DFT results

PBEsol on r2SCAN geometries run on Al3Sc in Pm-3m, Zr migration by the vacancy mechanism, starting from Zr on Al's site and a vacancy of Al, whose lowest pair has Zr moved to Sc's site (remark: the same calculation in r2SCAN missed its lab check; an upper bound) finished: extrinsic diffusion activation energy (fixed vacancy concentration) = 0.99 eV
RPBE//r2SCAN+rVV10 run on amorphous ZrF4, reaction Zr* + 4 F* + H2(g) → Zr vacancy + ZrHF3(g) + HF(g) at a top Zr atom (originally bonded to 6 F), 1.39 nm² cell (remark: r2SCAN+rVV10 missed its lab check on which materials etch; one site of one small amorphous model) finished: total reaction energy per atom removed = 3.44 eV
LAK on r2SCAN geometries run on amorphous Ga2O3, Ga atom (with a share of the trapped electrons; neighbours O at 1.89, 1.98 and 2.02 Å; nearest metal Ga at 2.52 Å; 1.69 Å from the defect) at an O vacancy (charge 0; the missing O was bonded to 3 Ga; nearest metals Ga at 1.4 Å, Ga at 1.7 Å, Ga at 2.3 Å, Ga at 3.3 Å and Ga at 3.4 Å) (remark: such values missed their lab check; a learned potential made the glass; includes a lasting rearrangement of the glass; the sign means little, as η is near 1) finished: NQCC C_Q for Ga-71 = -18.9 MHz, EFG asymmetry parameter η = 0.97
rev-vdW-DF2 run on reaction WOF4* + Si* → WOF3* + SiF* on Si-terminated tetragonal WSi2(112) precovered with 12.9 O per nm², lateral cell area: 1.24 nm² (remark: this method missed its lab check on clean surfaces' barriers; the barrier may be too high, as the path starts above the reactants' lowest state; the surface itself rearranges; the layer rearranges into a higher form than its reference, and a lower one may exist; may include a further rebuilding of the surface; the clean surface was searched harder than the layer; it binds differently on the clean surface) finished: transition-state energy relative to that on the clean surface, both referenced to the gas phase = 3.23 eV
ωB97M-V/SMD//B3LYP-D4 with no outer waters run on [Ti(C2O4)2(H2O)3]⁰(aq), pentagonal bipyramidal, singlet, ligand bound by 4 carboxyl O; ligand, in any protonation state: oxalate finished: IAO charge on Ti = 1.58 e, mean intrinsic atomic orbital charge per oxalate ligand = -1.14 e, ⟨q_IAO⟩ of the H₂O ligands = 0.23 e, q_IAO(most positive H) = 0.455 e
DD-r2SCAN run on anatase TiO2 in I41/amd, vanadium (V, which isn't a vacancy) on Ti's site, net spin 1 μB at charge 0 and 2 μB at charge -1 finished: ΔQ (0/-1) = 1.55 amu^½ Å, maximum ionic displacement between the 0 and -1 charge states = 0.11 Å
PBEsol at r2SCAN's lattice run on 4H-carborundum, N-Si pair (N_i–Si_C), 4H polytype, +1 charge state, C1 symmetry finished: ⟨d(N–Si)⟩ over 3 Si neighbors of the defect N = 1.714 Å
r2SCAN+rVV10 run on Fe4 cluster on freestanding monolayer MoS2 with one in 16 top S atoms missing (remark: this method missed its lab check; reactions weren't searched for, so a lower one may exist) finished: energy difference E(surface bonds broken) − E(lowest intact form) = -1.22 eV